At the HISS + transition-state theory with a kT/h prefactor level, a near-interface Si dangling bond with three O neighbours in SiO₂ on the polar 4H-SiC surfaces (4.6 Å into the amorphous SiO2 from interface 1, the Si face, (0001), of 4H-SiC against SiO2, total charge 0, reaction: Si• + HF → Si-F + H) (remark: one path at one site in one model; the released atom ends up bonded, not free; an end point may not be fully relaxed; more than one step, with one saddle converged; the reactants have a lower arrangement; not checked against measurements) shows a base-10 logarithm of the zero-point-corrected forward rate in s⁻¹ at 125 °C of 2.0 and a base-10 logarithm of the zero-point-corrected forward rate in s⁻¹ at 400 °C of 6.7.
According to r2SCAN+rVV10 + transition-state theory with a kT/h prefactor, oxygen vacancy near the a-SiO₂/a-InGaZnO₄ interface (model 2) (1.8 Å into the amorphous SiO2 from interface 2, total charge 0, reaction: the O vacancy + H2 → 2 H on its cations) (remark: one path at one site in one model; not checked against measurements) has a base-10 logarithm of the zero-point-corrected forward rate in s⁻¹ at 125 °C of -8.4, a base-10 logarithm of the zero-point-corrected forward rate in s⁻¹ at 400 °C of 0.5, a log10(k_rev/s⁻¹) with zero-point energy correction at 125 °C of -10.5 and a log10(k_rev/s⁻¹) with zero-point energy correction at 400 °C of -0.7.
At the HISS + transition-state theory with a kT/h prefactor level, O vacancy near the amorphous HfO₂/amorphous In₃GaZn₂O₈ interface (1.2 Å into the amorphous In3GaZn2O8 from interface 1, total charge 0, reaction: the O vacancy + H2 → 2 H on its cations) (remark: one path at one site in one model; not checked against measurements) shows a base-10 logarithm of the zero-point-corrected forward rate in s⁻¹ at 125 °C of 0.8, a base-10 logarithm of the zero-point-corrected forward rate in s⁻¹ at 400 °C of 6.0, a log10(k_rev/s⁻¹) with zero-point energy correction at 125 °C of -8.1 and a log10(k_rev/s⁻¹) with zero-point energy correction at 400 °C of 0.7.
According to HSE06 + transition-state theory with a kT/h prefactor, a Si dangling bond (backed by three C) near the interface of Al2O3 on 4H-SiC(0001) (0.8 Å into the 4H-SiC from interface 1, the Si face, (0001), of 4H-SiC against Al2O3, total charge 0, reaction: Si• + H2 → Si-H + H) (remark: one path at one site in one model; this method missed its lab check) has a base-10 logarithm of the zero-point-corrected forward rate in s⁻¹ at 125 °C of 7.4 and a base-10 logarithm of the zero-point-corrected forward rate in s⁻¹ at 400 °C of 9.9.
According to RPBE + transition-state theory with a kT/h prefactor, a Ge dangling bond with three Ge back-bonds in the near-interface region of Ge(001) covered by GeO₂ (1.5 Å into the Ge from interface 2, total charge 0, reaction: Ge• + H2 → Ge-H + H) (remark: one path at one site in one model; the released atom ends up bonded, not free; not checked against measurements) has a base-10 logarithm of the zero-point-corrected forward rate in s⁻¹ at 125 °C of -1.7 and a base-10 logarithm of the zero-point-corrected forward rate in s⁻¹ at 400 °C of 4.5.
At the HISS + transition-state theory with a kT/h prefactor level, an O vacancy near the amorphous-Al₂O₃/bixbyite-In₂O₃(001) interface (2.5 Å into the bixbyite In2O3 from interface 2, total charge +1, reaction: H in the O vacancy → the vacancy + H on a nearby anion) (remark: one path at one site in one model; not checked against measurements) shows a base-10 logarithm of the zero-point-corrected forward rate in s⁻¹ at 125 °C of -12.7 and a base-10 logarithm of the zero-point-corrected forward rate in s⁻¹ at 400 °C of -2.0.
At the RPBE + transition-state theory with a kT/h prefactor level, O vacancy near the amorphous HfO₂/amorphous InGaZn₄O₇ interface (6.6 Å into the amorphous InGaZn4O7 from interface 2, total charge 0, reaction: the O vacancy + H2 → 2 H on its cations) (remark: one path at one site in one model; not checked against measurements) shows a base-10 logarithm of the zero-point-corrected forward rate in s⁻¹ at 125 °C of 3.4, a base-10 logarithm of the zero-point-corrected forward rate in s⁻¹ at 400 °C of 7.5, a log10(k_rev/s⁻¹) with zero-point energy correction at 125 °C of 1.8 and a log10(k_rev/s⁻¹) with zero-point energy correction at 400 °C of 6.6.
According to RPBE + transition-state theory with a kT/h prefactor, a Si dangling bond (backed by two Si and one Ge, a centre of the Pb family) near the interface of SiO₂ on Si₀.₇₅Ge₀.₂₅(001) with the in-plane lattice parameter of the Si₀.₇₅Ge₀.₂₅ fixed to that of Si (0.9 Å into the Si0.75Ge0.25 from interface 1, total charge 0, reaction: Si• + HF → Si-F + H) (remark: one path at one site in one model; the released atom ends up bonded, not free; not checked against measurements) has a base-10 logarithm of the zero-point-corrected forward rate in s⁻¹ at 125 °C of -2.1 and a base-10 logarithm of the zero-point-corrected forward rate in s⁻¹ at 400 °C of 4.2.
According to r2SCAN+rVV10 + transition-state theory with a kT/h prefactor, an O vacancy near the interface of Al2O3 on GaN(0001) (0.8 Å into the amorphous Al2O3 from interface 1, the Ga face, (0001), of GaN against Al2O3, total charge 0, reaction: the O vacancy + H2 → 2 H on its cations) (remark: one path at one site in one model; not checked against measurements) has a base-10 logarithm of the zero-point-corrected forward rate in s⁻¹ at 125 °C of -1.7, a base-10 logarithm of the zero-point-corrected forward rate in s⁻¹ at 400 °C of 4.5, a log10(k_rev/s⁻¹) with zero-point energy correction at 125 °C of -12.9 and a log10(k_rev/s⁻¹) with zero-point energy correction at 400 °C of -2.1.
According to HSE06 + transition-state theory with a kT/h prefactor, the oxygen vacancy (V_O) close to the interface of ZnO(11-20) with amorphous Al₂O₃ (0.5 Å into the amorphous Al2O3 from interface 1, total charge +1, reaction: H in the O vacancy → the vacancy + H on a nearby anion) (remark: one path at one site in one model; not checked against measurements) has a base-10 logarithm of the zero-point-corrected forward rate in s⁻¹ at 125 °C of -19.7, a base-10 logarithm of the zero-point-corrected forward rate in s⁻¹ at 400 °C of -6.2, a log10(k_rev/s⁻¹) with zero-point energy correction at 125 °C of 5.8 and a log10(k_rev/s⁻¹) with zero-point energy correction at 400 °C of 8.9.
At the HSE06 + transition-state theory with a kT/h prefactor level, an O vacancy near the interface of HfO2/SiO2 on Si(001) (0.3 Å into the Si from interface 1, the upper (001) face of Si against SiO2, total charge 0, reaction: Si-Si + H2O → Si-OH + H-Si) (remark: one path at one site in one model; not checked against measurements) shows a base-10 logarithm of the zero-point-corrected forward rate in s⁻¹ at 125 °C of -27.0, a base-10 logarithm of the zero-point-corrected forward rate in s⁻¹ at 400 °C of -10.4, a log10(k_rev/s⁻¹) with zero-point energy correction at 125 °C of -7.1 and a log10(k_rev/s⁻¹) with zero-point energy correction at 400 °C of 1.3.
At the RPBE + transition-state theory with a kT/h prefactor level, O-vacancy defect near the interface between SiO₂ and Si(001) (0.0 Å into the Si from interface 1, total charge 0, reaction: Si-Si + HF → Si-F + H-Si) (remark: one path at one site in one model; an end point may not be fully relaxed; more than one step, with one saddle converged; the path dips below its start; the reactants have a lower arrangement; not checked against measurements) shows a base-10 logarithm of the zero-point-corrected forward rate in s⁻¹ at 125 °C of -4.1 and a base-10 logarithm of the zero-point-corrected forward rate in s⁻¹ at 400 °C of 3.1.